Simulation summary

Within HSE06+D3, a 2D slab of magnesium nickel bromide Mg₂NiBr₆ [C2/m, monoclinic] (1L nanosheet) is found to have a maximum site-projected spin moment of 1.615 μ_B. the barium nickel sulfide Ba₃NiS₄ [R-3c, rhombohedral] was studied in PBEsol+U, where its maximum site-projected spin moment equals 1.266 μ_B. Within r2SCAN+D3(BJ)-ATM, the potassium vanadium bromide K₂VBr₆ [C2/m, monoclinic] is found to have a maximum site-projected spin moment of 1.087 μ_B. Within HSEsol, Cd₂CoAs₂O₈ [P-1, triclinic] is found to have a maximum site-projected spin moment of 2.709 μ_B. In the lab, FeF3 (pyrochlore, Fd-3m) shows an ordered moment of 3.32 μB (for Fe, neutron diffraction). Within WC, ferric fluoride (FeF₃) [I4₁/amd, tetragonal] is found to have a maximum site-projected spin moment of 3.982 μ_B. The (010) surface of Cr2Ag2SbS6 [C2/m] (5.4 Å film) was studied in TM, where its maximum site-projected spin moment equals 2.725 μ_B. Within DFT (PBEsol), the (110) surface of cesium chromium telluride Cs₄CrTe₄ [I-42m, tetragonal] (10.6-Å-thick slab) is found to have a maximum site-projected spin moment of 2.198 μ_B. Within rVV10, neutral F at an interstitial site in W₆PCl₁₇ [Imm2, orthorhombic] (24-atom supercell) (remark: doubtful: the result may have an error that comes from the set-up or the analysis) is found to have a maximum site-projected spin moment of 0.477 μ_B. Within rVV10, neutral antisite In on the Hf sublattice (site 1 of 2) in copper indium hafnium oxide CuInHf₂O₆ [R3, rhombohedral] (40-atom supercell) is found to have a maximum site-projected spin moment of 0.209 μ_B. Within HSEsol, Ba2MnReO6 [I4/mmm] is found to have a maximum site-projected spin moment of 4.258 μ_B. the vanadium manganese selenide VMn₂Se₃ [Pm, monoclinic] was studied in BEEF-vdW, where its maximum site-projected spin moment equals 3.455 μ_B. Within PBEsol+U, the (100) surface of gallium manganese tungsten oxide Ga₂MnWO₈ [Cmmm, orthorhombic] (9.5-Å-thick slab) is found to have a maximum site-projected spin moment of 3.876 μ_B.